Simulation summary

When MoPtAl2 [P4/mmm] (-3% biaxial strain in the (001) plane) is calculated with rev-vdW-DF2, the mean density of states in a window of roughly ±0.2 eV centred on E_F is 0.769 states/eV per atom, the average Fermi velocity is 2.973 10⁵ m/s, the strain energy E_s is 10.31 meV/atom and the average in-plane stress (tensile positive) is -4.027 GPa.
We ran DFT (PBEsol) on O₈TiZn₆ [Fm-3m, no. 225] and found that its harmonic mean of the directional hole effective masses is 0.857 m0, its G_VRH is 55.59 GPa, its Hill-averaged Young's modulus is 149.5 GPa, its c11 is 215.6 GPa and its c12 is 132.2 GPa.
When HfWN2 [P-6m2] is calculated with HSE06 hybrid DFT, the theoretical bandgap is 0.00 eV.
We ran r2SCAN meta-GGA on Ra2ZrSnO6 [Fm-3m] (-1% biaxial strain in the (001) plane) and found that its static relative permittivity is 21.2.
We ran DFT-LDA on PtTe2 [P-3m1] and found that its mean density of states in a window of roughly ±0.4 eV centred on E_F is 0.410 states/eV per atom.
When CdClIO₂PbSr [Cm, no. 8] is calculated with MS-B86bl, the harmonic mean of the directional hole effective masses is 1.244 m0.
When CaINSr [P-3m1, no. 164] (-0.5% biaxial strain in the (0001) plane) is calculated with r2SCAN meta-GGA, the theoretical bandgap is 2.45 eV.
We ran OFR2 on La₃RuZn₂ [P4/mmm, no. 123] (-0.8% biaxial strain in the (001) plane) and found that its atomic volume is 24.1 Å3/atom.
We ran MS-PBEl on Cs2NaScH6 [Fm-3m] and found that its formation energy is -0.32 eV per atom.
We ran DD-PBE0 on InO₆ScSnSr [R3, no. 146] and found that its theoretical bandgap is 4.84 eV.
We ran DFT-LDA on CsCuSe [Cmcm, no. 63] and found that its atomic volume is 33.6 Å3/atom.
When Al2Sc3N5 [C2/m] is calculated with PET-MAD-S 1.6 (machine-learned potential), the G_VRH is 171.7 GPa, the Hill-averaged Young's modulus is 404.7 GPa, the ν_VRH is 0.178, the aggregate compressional wave velocity V_P is 10.16 km/s, the transverse acoustic velocity v_T in polycrystalline form is 6.359 km/s and the θ_D from the mean sound velocity is 964.0 K.